Calculated properties

Formula & Space group & experiment & Method & Result \\
\hline
ZnMnF6 & R-3 & - & r²SCAN & density 4.16 g/cm³; energy above competing phases -84 meV/atom; cohesive energy 3.90 eV/atom \\
cubic BeOs$_{2}$Si & Fm$\bar{3}$m, No. 225 & - & GGA-PBE & density 14.47 g/cm³; energy above competing phases 0 meV/atom; cohesive energy 6.55 eV/atom; states at Fermi level 0.54 per eV per atom \\
tetragonal In$_{4}$Pt & I4$_{1}$/amd, No. 141 & - & r²SCAN & density 8.89 g/cm³; energy above competing phases 24 meV/atom; cohesive energy 3.40 eV/atom; states at Fermi level 0.41 per eV per atom \\
tetragonal PdCo$_{2}$MnN & P4mm, No. 99 & - & r²SCAN & density 8.46 g/cm³; energy above competing phases 160 meV/atom; cohesive energy 4.41 eV/atom; states at Fermi level 0.52 per eV per atom \\
monoclinic NbTaCs$_{2}$O$_{6}$ & C2/m, No. 12 & - & r²SCAN & density 5.93 g/cm³; cohesive energy 6.06 eV/atom \\
BaCr2P2 & I4/mmm & - & r2SCAN+rVV10 & density 4.98 g/cm³; energy above competing phases -87 meV/atom; cohesive energy 4.21 eV/atom; states at Fermi level 0.50 per eV per atom \\
tetragonal Bi$_{2}$Mn$_{2}$Ba & I4/mmm, No. 139 & - & r²SCAN & density 7.36 g/cm³; cohesive energy 3.16 eV/atom \\
tetragonal NiRb$_{2}$F$_{5}$ & P4/mmm, No. 123 & - & r2SCAN+U & density 3.75 g/cm³; energy above competing phases -9 meV/atom \\
rhombohedral SnBaS$_{2}$ & R$\bar{3}$m, No. 166 & SnBaS2 (monoclinic, P21/c): density 4.6298 g/cm³ (from X-ray cell) & r2SCAN+rVV10 & density 4.65 g/cm³; cohesive energy 4.34 eV/atom \\
orthorhombic In$_{2}$BaTe$_{4}$ & Cccm, No. 66 & - & GGA-PBE & density 5.27 g/cm³; energy above competing phases -48 meV/atom; cohesive energy 3.10 eV/atom \\
AlHSe & P3m1 & - & r2SCAN+rVV10 & density 2.80 g/cm³; energy above competing phases 52 meV/atom; cohesive energy 3.46 eV/atom \\
Ta5In3 & P4/mmm & - & GGA-PBE & density 12.04 g/cm³; energy above competing phases 123 meV/atom; cohesive energy 5.83 eV/atom; states at Fermi level 0.89 per eV per atom \\
tetragonal In$_{2}$K$_{3}$Br$_{5}$ & I4/mmm, No. 139 & - & r2SCAN+rVV10 & density 3.54 g/cm³; energy above competing phases 28 meV/atom; cohesive energy 3.00 eV/atom \\
cubic RuAs$_{3}$ & Im$\bar{3}$, No. 204 & - & GGA-PBE & density 6.87 g/cm³; energy above competing phases 100 meV/atom; cohesive energy 4.10 eV/atom; states at Fermi level 0.93 per eV per atom \\
hexagonal SnTi$_{2}$B$_{2}$ & P$\bar{6}$m2, No. 187 & - & GGA-PBE & density 6.06 g/cm³; energy above competing phases -5 meV/atom; cohesive energy 6.03 eV/atom; states at Fermi level 0.31 per eV per atom \\
tetragonal NbHfGe & I4/mmm, No. 139 & - & r²SCAN & density 10.44 g/cm³; cohesive energy 6.25 eV/atom; states at Fermi level 0.45 per eV per atom \\
monoclinic FeNa$_{3}$O$_{4}$ & P2/c, No. 13 & - & r²SCAN & density 3.60 g/cm³; energy above competing phases 13 meV/atom; cohesive energy 4.01 eV/atom \\
orthorhombic MnVNb & Imma, No. 74 & - & r²SCAN & density 7.59 g/cm³; energy above competing phases 48 meV/atom; cohesive energy 4.88 eV/atom; states at Fermi level 0.60 per eV per atom \\
cubic RhFeScGe & F$\bar{4}$3m, No. 216 & - & r²SCAN & density 7.90 g/cm³; energy above competing phases 293 meV/atom; cohesive energy 5.00 eV/atom; states at Fermi level 0.36 per eV per atom \\
CuAu-ordered GaCuTe$_{2}$ & - & GaCuTe2 (I-42d): cohesive energy 3.239 eV per atom (heat of atomization); GaCuTe2 (chalcopyrite, I-42d): density 5.99 g/cm³ & r2SCAN+rVV10 & density 5.99 g/cm³; cohesive energy 3.35 eV/atom \\
orthorhombic VTaO$_{5}$ & Cmcm, No. 63 & - & r²SCAN & density 4.44 g/cm³; energy above competing phases -42 meV/atom; cohesive energy 6.67 eV/atom \\
orthorhombic NaTcO$_{5}$P & Pna2$_{1}$, No. 33 & - & r²SCAN & density 3.91 g/cm³; energy above competing phases 50 meV/atom; cohesive energy 5.21 eV/atom \\
orthorhombic GaIrEu & Pnma, No. 62 & - & r²SCAN & density 11.44 g/cm³; cohesive energy 4.74 eV/atom; states at Fermi level 0.73 per eV per atom \\
orthorhombic AlCuTeS & Pnma, No. 62 & - & GGA-PBE & density 3.97 g/cm³; energy above competing phases 59 meV/atom; cohesive energy 3.63 eV/atom \\